First-principles data

gaseous RhF5, name: rhodium pentafluoride; r2SCAN-D4//ωB97X-D3(BJ); ΔE<sub>el</sub>(triplet → quintet): 0.18 eV
gaseous Mo(C4H6), name: (butadiene)molybdenum; B2GP-PLYP-D3(BJ)//ωB97X-D3(BJ) (remark: a ground state's spin is unsure); ΔE<sub>el</sub>(triplet → quintet): 0.09 eV
gaseous OsMe⁻, triplet, anion of: methylosmium; r2SCAN-D4//ωB97X-D3(BJ) (remark: a ground state's spin is unsure); ΔE<sub>el</sub>(triplet → quintet): 0.22 eV
gaseous PtOBr⁺, triplet, cation of: bromooxoplatinum; r2SCAN-D4//ωB97X-D3(BJ); ΔE<sub>el</sub>(triplet → quintet): 1.16 eV
gaseous RuBr3⁺, triplet, cation of: ruthenium tribromide; ωB97M-V//ωB97X-D3(BJ) (remark: a ground state's spin is unsure); ΔE<sub>el</sub>(triplet → quintet): 0.08 eV
gaseous RhFCl⁺, triplet, cation of: chlorofluororhodium; PBE0-D3(BJ)//ωB97X-D3(BJ) (remark: a ground state's spin is unsure); ΔE<sub>el</sub>(triplet → quintet): 0.03 eV
gaseous VI2⁺, triplet, cation of: vanadium diiodide; r2SCAN-D4//ωB97X-D3(BJ); ΔE<sub>el</sub>(triplet → quintet): 0.81 eV
gaseous Mo(O)Et⁻, triplet, anion of: ethyloxomolybdenum; r2SCAN-D4//ωB97X-D3(BJ) (remark: a ground state's spin is unsure); ΔE<sub>el</sub>(triplet → quintet): -0.18 eV
gaseous RuCl2(OH)⁺, triplet, cation of: dichloro(hydroxo)ruthenium; B2GP-PLYP-D3(BJ)//ωB97X-D3(BJ); ΔE<sub>el</sub>(triplet → quintet): 0.35 eV
gaseous MoMe(CO)2⁺, triplet, cation of: dicarbonyl(methyl)molybdenum; PBE0-D3(BJ)//ωB97X-D3(BJ); ΔE<sub>el</sub>(triplet → quintet): 0.39 eV
gaseous IrF4⁺, triplet, cation of: iridium tetrafluoride; ωB97M-V//ωB97X-D3(BJ) (remark: a ground state's spin is unsure); ΔE<sub>el</sub>(triplet → quintet): 0.11 eV; singlet–triplet splitting ΔE<sub>ST</sub> (singlet minus triplet, no ZPE): 0.14 eV
gaseous Mo(NMe2)3⁻, triplet, anion of: tris(dimethylamido)molybdenum; ωB97M-V//ωB97X-D3(BJ); ΔE<sub>el</sub>(triplet → quintet): 0.41 eV